DFT results

NbTaO5 [P21/m, no. 11], (010) surface plane, 5.7 Å slab; DFT-PBE; valence band maximum below the vacuum level 6.18 eV